α-cristobalite SiO2(101) surface with 4.9 Si-H groups per nm², reaction Si-H* + aniline → Si-NHPh* + H2, 1.63 nm² supercell, gas pressure 10 Pa / transition-state theory on r2SCAN+rVV10 (remark: not checked against measurements) / log10 of the pre-exponential factor for product desorption in s⁻¹ at 250 °C: 11.7 / log10(k_des/s⁻¹) of the gaseous product at 250 °C: 12.1
(110)-oriented silicon terminated with one hydrogen per topmost surface atom, reaction Si-H* + SiH3Me → Si-SiH2Me* + H2 (SiH3Me = methylsilane), 1.25 nm² supercell, gas pressure 10 Pa / transition-state theory on r2SCAN+rVV10 (remark: not checked against measurements) / log10 of the pre-exponential factor for product desorption in s⁻¹ at 250 °C: 11.2 / log10(k_des/s⁻¹) of the gaseous product at 250 °C: 11.7